Computed values

crystal & symmetry & case & method & remark & result \\
\hline
otherwise H-terminated Si(111) & - & band of the antisymmetric Ge-H stretch of GeH3 bonded to Si (2 modes per cell) at the reacting site after the step GeH4(g) → GeH3* + H* (at two neighbouring top atoms (bare Si and bare Si)), supercell cross-section 1.2 nm² & r2SCAN+rVV10 & the product may have lower forms & intensity-weighted harmonic frequency ΣI_iω_i/ΣI_i 2139 cm^-1; anharmonic wavenumber ν̃_anh (Morse approximation) 2061 cm^-1; harmonic vibrational frequency upon H-to-D isotopic substitution 1525 cm^-1 \\
hydroxylated (-111) face of monoclinic-phase HfO$_{2}$ with singly coordinated OH at 2.3 nm⁻² and bridging OH at 2.3 nm⁻² & - & band of the bend of OH bonded to two Hf (mixed with the Hf-O stretch of OH bonded to two Hf; the 4th highest in wavenumber of 5 such; one mode per cell) at the reacting site after the step O-H* + HfCl4 → O-HfCl3* + HCl, supercell cross-section 1.3 nm² & r2SCAN+rVV10 & such values missed their lab check in r2SCAN+rVV10; the product may have lower forms; less sure, as it couples to atoms that were held & vibrational frequency in the harmonic approximation 606 cm^-1 \\
amorphous SiO$_{2}$ surface model (OH coverage = 4.1 nm⁻²) & - & band of the O-H stretch of hydrogen-bonded OH bonded to Si (the highest in wavenumber of 3 such; one mode per cell) at the reacting site after the step O-H* + SiMe2(NMe2)2 → O-SiMe(NMe2)2* + CH4, supercell cross-section 1.5 nm² & rev-vdW-DF2 & such values missed their lab check in r2SCAN+rVV10; one small patch, and a learned potential made the glass; the product may have lower forms & vibrational frequency in the harmonic approximation 3273 cm^-1 \\
4H-SiC & - & interstitial carbon (C$_\text{i}$), 4H polytype, charge -2, C1 symmetry, local vibrational mode: the 2nd highest of 2 & HSE06 at r2SCAN's lattice & - & vibrational frequency in the harmonic approximation 1044 cm^-1 \\
GaN(0001), with OH on three in four of the top Ga atoms and H2O on the rest & - & band of the Ga-O stretch of OH2 bonded to Ga (mixed with the torsion of OH bonded to Ga; 3 modes per cell), 1.0 nm² cell & DFT-PBEsol & the slab has an unscreened polarization field & intensity-weighted harmonic frequency ΣI_iω_i/ΣI_i 490 cm^-1 \\
otherwise H-terminated Ge(110) & - & band of the Ge-H stretch of GeH bonded to three Ge (one mode per cell) at the reacting site before the step AsH3(g) → AsH2* + H* (at two bonded surface atoms (bare Ge and bare Ge)), supercell cross-section 1.4 nm² & r2SCAN+rVV10 & - & vibrational frequency in the harmonic approximation 2020 cm^-1; anharmonic wavenumber ν̃_anh (Morse approximation) 1939 cm^-1; harmonic vibrational frequency upon H-to-D isotopic substitution 1438 cm^-1 \\
InGaZnO$_{4}$ & P2/m & interstitial hydrogen atom paired with lithium incorporated on the zinc sublattice (H$_\text{i}$–Li$_\text{Zn}$), Ga and Zn ordered in rows, charge 0, C1 symmetry, local vibrational mode: the 2nd highest of 3, a bend or wag of H across its bond to O & DFT-r2SCAN & - & vibrational frequency in the harmonic approximation 1225 cm^-1; harmonic wavenumber with deuterium substituted for the hydrogen atom of the defect 893 cm^-1; harmonic vibrational wavenumber after ⁷Li → ⁶Li substitution of the defect Li atom 1229 cm^-1 \\
beta-Si$_{3}$N$_{4}$ & - & interstitial hydrogen atom paired with aluminum incorporated on the silicon sublattice (H$_\text{i}$–Al$_\text{Si}$), charge 0, C1 symmetry, local vibrational mode: the 3rd highest of 5, a bend or wag of H across its bond to N & DFT-r2SCAN & - & vibrational frequency in the harmonic approximation 1239 cm^-1; harmonic vibrational frequency with one ¹⁴N atom 1.06 Å from the defect's H replaced by ¹⁵N 1238 cm^-1 \\
alpha-Al2O3 & R-3c & C on Al's site, charge +1, C3 symmetry, local vibrational mode: the 2nd highest of 2, mostly of atoms other than the defect's C & RPBE at r2SCAN's lattice & its lab check passed, but had no case like this & vibrational frequency in the harmonic approximation 1024 cm^-1 \\
hydroxylated m-ZrO$_{2}$(-111) with 4.5 bridging OH/nm² & - & band of the Si-O stretch of O bonded to Si and two Zr (mixed with the skeletal bend at Si bonded to three C and O; one mode per cell) at the reacting site after the step O-H* + SiMe3(NMe2) → O-SiMe3* + HNMe2, supercell cross-section 1.3 nm² & DFT-PBEsol & such values missed their lab check in r2SCAN+rVV10; the product may have lower forms & vibrational frequency in the harmonic approximation 867 cm^-1 \\
zinc blende GaAs & - & interstitial hydrogen atom paired with carbon incorporated on the arsenic sublattice (H$_\text{i}$–C$_\text{As}$), charge 0, C3v symmetry, local vibrational mode: the 2nd highest of 4, a bend or wag of H across its bond to C, 2-fold degenerate & RPBE at r2SCAN's lattice & - & harmonic wavenumber for a supercell of 64 lattice sites with single-k-point sampling 765 cm^-1 \\
monoclinic Ga$_{2}$O$_{3}$ & - & interstitial hydrogen atom paired with indium incorporated on the gallium sublattice (H$_\text{i}$–In$_\text{Ga}$), charge +1, at a 6-fold site of Ga, C1 symmetry, local vibrational mode: the 2nd highest of 3, a bend or wag of H across its bond to O & HSE06 at r2SCAN's lattice & - & harmonic wavenumber for a supercell of 80 lattice sites with single-k-point sampling 1210 cm^-1 \\
zinc-blende SiGe & F-43m & interstitial H, an ordered alloy, charge -1, C3v symmetry, local vibrational mode: the highest of 3, mainly a stretch of Si-H & HSE06 at r2SCAN's lattice & rough, as the stretch pulls hard on its neighbours & harmonic wavenumber for a supercell of 64 lattice sites with single-k-point sampling 1465 cm^-1 \\